{"formula": "Zr₆RhAl₂ intermetallic", "sg": "P6̄2m, #189", "case": "Ge replacing Al (GeAl), 1 in every 6 substituted", "xc": "mBEEF", "DOS near EF (about ±0.4 eV) [states/eV per atom]": 0.970}
{"formula": "Cu₅SbAs₂Se₈", "sg": "P1, #1", "case": "middle dopant–dopant configuration", "xc": "optPBE-vdW", "DOS near EF (about ±0.4 eV) [states/eV per atom]": 0.454}
{"formula": "W₂TiMoSe₈ (tungsten titanium molybdenum selenide)", "sg": "Pmm2, #25", "case": "Br replacing Se (BrSe) (next to 1 Mo and 2 W), 1 in every 16 substituted", "xc": "r2SCAN+SOC", "DOS near EF (about ±0.4 eV) [states/eV per atom]": 0.344}
{"formula": "BaGa₃Si (barium gallium silicide)", "sg": "I4mm, #107", "case": "neutral Si on the Ga site (SiGa) (4-fold site), 45-atom supercell", "xc": "r2SCAN+SOC", "DOS near EF (about ±0.4 eV) [states/eV per atom]": 0.253}
{"formula": "hexagonal zirconium monoxide", "case": "Pt replacing Zr (PtZr) (3-fold site), Pt doping level: 16.7%", "xc": "r2SCAN+SOC", "DOS near EF (about ±0.4 eV) [states/eV per atom]": 0.337}
{"formula": "Ti₃Se₂ (titanium selenide)", "sg": "I4/mmm, #139", "case": "Te replacing Se (TeSe), 1 in every 10 substituted", "xc": "rVV10", "DOS near EF (about ±0.4 eV) [states/eV per atom]": 0.723}
{"formula": "La₂Ni₃ZnSi₄ (lanthanum nickel zinc silicide)", "sg": "P4̄m2, #115", "case": "neutral Si vacancy (VSi) (site 3 of 3), 30-atom supercell", "xc": "hybrid DFT (HSE06)", "DOS near EF (about ±0.4 eV) [states/eV per atom]": 0.368}
{"formula": "YZr₅In₆ intermetallic", "sg": "Immm, #71", "xc": "DFT (r2SCAN)", "DOS near EF (about ±0.4 eV) [states/eV per atom]": 0.661}
{"formula": "TiRh₄In₂Ga intermetallic", "sg": "P4/mmm, #123", "xc": "DFT (PBEsol)", "DOS near EF (about ±0.4 eV) [states/eV per atom]": 0.515}
{"formula": "Sc₂Cu₂Bi intermetallic", "sg": "P4/mbm, #127", "xc": "GAM", "DOS near EF (about ±0.4 eV) [states/eV per atom]": 0.633}
{"formula": "CoTl₂GeO₆", "sg": "R3, #146", "case": "Pb replacing Tl (PbTl) (site 2 of 2), 1 in every 8 substituted", "xc": "DFT (r2SCAN)", "remark": "doubtful: two programs disagree under PBEsol", "DOS near EF (about ±0.4 eV) [states/eV per atom]": 0.211, "electron spin polarization in an energy window around EF [%]": -82.42, "net spin magnetic moment per cell [μB]": 13}
{"formula": "YSc₂RhAl₃Si₂", "sg": "Amm2, #38", "case": "neutral Al on the Y site (AlY), 36-atom supercell", "xc": "DFT (r2SCAN)", "DOS near EF (about ±0.4 eV) [states/eV per atom]": 0.314}
{"formula": "Al₂PAs", "sg": "P6̄m2, #187", "case": "S replacing As (SAs), 1 in every 9 substituted", "xc": "rev-vdW-DF2", "remark": "doubtful", "DOS near EF (about ±0.4 eV) [states/eV per atom]": 0.136}
{"formula": "ruthenium dioxide", "sg": "P4₂/mnm, #136", "case": "Si replacing O (SiO), 1 in every 16 substituted", "xc": "HISS", "DOS near EF (about ±0.4 eV) [states/eV per atom]": 0.176}
{"formula": "Mo6Cr7", "sg": "R-3m", "xc": "DFT (PBEsol)", "DOS near EF (about ±0.4 eV) [states/eV per atom]": 1.133}
{"formula": "BaCaTa₂O₆ (barium calcium tantalum oxide)", "sg": "P4/mmm, #123", "case": "neutral O vacancy (VO) (2-fold site), 30-atom supercell", "xc": "vdW-DF3-opt1", "DOS near EF (about ±0.4 eV) [states/eV per atom]": 0.249}